First-principles data

Compound; Space group; Case; Method; Remark; Result
Ga3AsTe2Se; Cm; n-type carriers; HSE06+SOC; -; "S at carrier concentration 1e+18 cm⁻³ and T = 900 K -565 μV K⁻¹; S at carrier concentration 1e+19 cm⁻³ and T = 900 K -371 μV K⁻¹; S at carrier concentration 1e+20 cm⁻³ and T = 900 K -198 μV K⁻¹; S at carrier concentration 1e+21 cm⁻³ and T = 900 K -75 μV K⁻¹"
Ta3InO9; P2_1/m; n-type carriers; HSE06+SOC; -; "S at carrier concentration 1e+18 cm⁻³ and T = 900 K -668 μV K⁻¹; S at carrier concentration 1e+19 cm⁻³ and T = 900 K -470 μV K⁻¹; S at carrier concentration 1e+20 cm⁻³ and T = 900 K -278 μV K⁻¹; S at carrier concentration 1e+21 cm⁻³ and T = 900 K -118 μV K⁻¹"
Sc2Ba3S6; I4/mmm; hole transport; r2SCAN+SOC; -; "S at carrier concentration 1e+18 cm⁻³ and T = 900 K 610 μV K⁻¹; S at carrier concentration 1e+19 cm⁻³ and T = 900 K 414 μV K⁻¹; S at carrier concentration 1e+20 cm⁻³ and T = 900 K 223 μV K⁻¹; S at carrier concentration 1e+21 cm⁻³ and T = 900 K 89 μV K⁻¹"
AlMg2AgSe4; I-42m; n-type carriers; HSE06+SOC; -; "S at carrier concentration 1e+18 cm⁻³ and T = 900 K -427 μV K⁻¹; S at carrier concentration 1e+19 cm⁻³ and T = 900 K -235 μV K⁻¹; S at carrier concentration 1e+20 cm⁻³ and T = 900 K -85 μV K⁻¹"
B6As; R-3m; holes; HSE06+SOC; -; "S at carrier concentration 1e+18 cm⁻³ and T = 900 K 719 μV K⁻¹; S at carrier concentration 1e+19 cm⁻³ and T = 900 K 523 μV K⁻¹; S at carrier concentration 1e+20 cm⁻³ and T = 900 K 343 μV K⁻¹; S at carrier concentration 1e+21 cm⁻³ and T = 900 K 209 μV K⁻¹"
Ru2TiSi; Fm-3m; holes; r2SCAN+SOC; The undoped crystal's own electrons and holes change the coefficient by 10 μV/K or more up to 10¹⁹ per cm³ at 300 K, up to 10¹⁹ at 600 K and up to 10²⁰ at 900 K, and the second set's often at heavier doping and lower temperature too. Those values hang on the gap, and on giving electrons and holes the same relaxation time. HSE06 gives these bands a gap of 0.71 eV; "S at carrier concentration 1e+18 cm⁻³ and T = 900 K 42 μV K⁻¹; S at carrier concentration 1e+19 cm⁻³ and T = 900 K 62 μV K⁻¹; S at carrier concentration 1e+20 cm⁻³ and T = 900 K 138 μV K⁻¹"
BaZnCO3F2; P6_3/m; hole transport; HSE06+SOC; The holes are so heavy that they may hop rather than move in bands, which the calculation assumes; "S at carrier concentration 1e+18 cm⁻³ and T = 900 K 859 μV K⁻¹; S at carrier concentration 1e+19 cm⁻³ and T = 900 K 661 μV K⁻¹; S at carrier concentration 1e+20 cm⁻³ and T = 900 K 463 μV K⁻¹; S at carrier concentration 1e+21 cm⁻³ and T = 900 K 261 μV K⁻¹"
Na4TeO5; P-1; n-type carriers; HSE06+SOC; -; "S at carrier concentration 1e+18 cm⁻³ and T = 900 K -536 μV K⁻¹; S at carrier concentration 1e+19 cm⁻³ and T = 900 K -339 μV K⁻¹; S at carrier concentration 1e+20 cm⁻³ and T = 900 K -158 μV K⁻¹"